Simulation summary

Q: What does HSE06+BSE give for NiKO₆I (P312)?
A: The median energy of the optical transitions is 4.787 eV.

Q: What does LAK give for Sr₂GeO₄ (I4/mmm)?
A: The median energy of the optical transitions is 10.36 eV.

Task: estimate the DFT (PBEsol) result for K₆OSe₂ (P3̄m1) (+3% [11̄00]/[0001] shear strain).
Answer: median energy of the optical transitions 5.378 eV, energy relative to the unstrained cell 0.997 meV/atom and shear stress 0.376 GPa

Task: estimate the DFT (r2SCAN) result for MgSnS2 (P4/nmm) (on the lattice of MgSnSe2).
Answer: median energy of the optical transitions 3.776 eV

Task: estimate the DFT (r2SCAN) result for orthorhombic perovskite ScYO₃ (-3% uniaxial strain parallel to [001]).
Answer: median energy of the optical transitions 8.972 eV, energy relative to the unstrained cell 8.006 meV/atom and uniaxial stress, positive in tension -6.553 GPa

Task: estimate the LAK result for wurtzite-derived Mg₂PN₃.
Answer: median energy of the optical transitions 10.29 eV

Task: estimate the r2SCAN+rVV10 result for TeSe₃O₈ (Pm) (+2% uniaxial strain parallel to [010]).
Answer: median energy of the optical transitions 7.017 eV

Q: What does r2SCAN+rVV10 give for SnS₃ (P2₁/m) (under 1.5 GPa)?
A: The median energy of the optical transitions is 2.108 eV.

Task: estimate the AK13 result for HfAg₂Rb₂Se₄ (C222).
Answer: median energy of the optical transitions 6.491 eV

Q: What does DFT (r2SCAN) give for AuCs₅O₂Se (P4/mmm)?
A: The median energy of the optical transitions is 6.418 eV.

Q: What does mBEEF give for Y₂S₃ (Fddd)?
A: The median energy of the optical transitions is 6.525 eV.

Q: What does DFT (PBEsol) give for orthorhombic perovskite TiCdO₃ (Pnma) (-0.8% uniaxial strain parallel to [001])?
A: The median energy of the optical transitions is 4.690 eV, the energy relative to the unstrained cell is 0.555 meV/atom and the uniaxial stress, positive in tension is -1.884 GPa.

Task: estimate the rev-vdW-DF2 result for AuS₂Cl (C222₁) (+0.5% uniaxial strain parallel to [100]).
Answer: median energy of the optical transitions 2.172 eV, energy relative to the unstrained cell 0.160 meV/atom and uniaxial stress, positive in tension 0.493 GPa

Q: What does SOGGA give for Ag₂RuO₂F₄ (C2/m)?
A: The median energy of the optical transitions is 1.744 eV.

Q: What does DFT (PBEsol) give for SrGe₃Te₄ (Pm) (lattice fixed to that of BaGe₃Te₄)?
A: The median energy of the optical transitions is 1.822 eV.

Task: estimate the PBEsol+D3 result for LaInO3 (Pm-3m).
Answer: median energy of the optical transitions 6.467 eV